Crystal, Theory, Remark, Result
"cubic ScSb(100)/tetragonal ThOSe(001) stack, lattice match 2", r²SCAN+rVV10, this method failed a lab check: work of separation, work of separation 0.329 J/m^2
P63/mmc Pt2B(0001) on R-3c Al2O3(01-12), r²SCAN+rVV10 with HSE06 band edges, this method failed a lab check: a barrier's change between two metals on one substrate, n-type Schottky barrier 4.47 eV; p-type Schottky barrier 3.72 eV
Fm-3m Ag(100) on Fm-3m PbTe(100), r²SCAN+rVV10, -, shortest nearest-neighbour distance across the interface 2.87 angstrom; interfacial dipole 0.336 eV
rhombohedral RbLaS2(10-14)/TiO2(100) (P42/mnm) stack, r²SCAN+rVV10, -, work of separation 0.689 J/m^2; shortest nearest-neighbour distance across the interface 2.34 angstrom; interfacial dipole -1.40 eV
cubic CsPbCl3(110)/orthorhombic CsPbBr3(010) stack, r²SCAN+rVV10, -, work of separation 0.300 J/m^2; shortest nearest-neighbour distance across the interface 2.82 angstrom; interfacial dipole -0.267 eV
amorphous Al0.7La0.3O1.5/GaN stack, r²SCAN with hybrid band edges, a learned potential made the glass; this method failed a lab check: barrier for electrons, electron barrier height 2.44 eV
trigonal Ta2C(0001)/tetragonal MnPt(110) stack, r²SCAN+rVV10, -, work of separation 5.16 J/m^2; shortest nearest-neighbour distance across the interface 2.66 angstrom; contact potential difference Φ(Ta2C) − Φ(MnPt) 0.465 eV
rhombohedral TlBiS2(01-12)/tetragonal MgGeP2(110) stack, r²SCAN+rVV10, -, work of separation 0.764 J/m^2; shortest nearest-neighbour distance across the interface 2.29 angstrom; interfacial dipole -0.175 eV
"Cmc21 Mg2PN3(100) on P63mc BeO(0001)B, fit 2", r²SCAN+rVV10 with HSE06 band edges, -, valence-band edge of Mg2PN3 above that of BeO 3.42 eV; conduction-band edge of Mg2PN3 above that of BeO -1.02 eV
Fm-3m PbS(100) on Cmcm YBO3(100), r²SCAN+rVV10, -, work of separation 0.832 J/m^2; shortest nearest-neighbour distance across the interface 2.49 angstrom; interfacial dipole 0.512 eV
P63/mmc SrCuAs(10-10) on C2/m Ga2O3(100), r²SCAN+rVV10 with HSE06 band edges, -, valence-band edge of SrCuAs above that of Ga2O3 4.08 eV; conduction-band edge of SrCuAs above that of Ga2O3 0.435 eV
Hf3Ru on amorphous ZrO2, DFT (r2SCAN), a learned potential made the glass, Φ_m of the separated electrode 3.65 eV; W_sep (unrelaxed) 3.98 J/m^2
orthorhombic Pt2Ge3(100)/tetragonal Pr2O2Te(101) stack, r²SCAN+rVV10, -, shortest nearest-neighbour distance across the interface 2.16 angstrom; interfacial dipole 2.45 eV
cubic YSe(100)/tetragonal Th2N2Te(102) stack, r²SCAN+rVV10, -, shortest nearest-neighbour distance across the interface 2.33 angstrom; interfacial dipole 0.678 eV
orthorhombic Cu2MgSiSe4(010)/cubic PbSe(111) stack, r²SCAN+rVV10, -, work of separation 0.235 J/m^2; shortest nearest-neighbour distance across the interface 3.18 angstrom; interfacial dipole 0.140 eV
Mo0.25W0.75Se2/WSeS heterobilayer, HSE06 with r²SCAN's spin-orbit shift, -, computed band gap E_g of WSeS 1.90 eV; computed band gap E_g of Mo0.25W0.75Se2 1.74 eV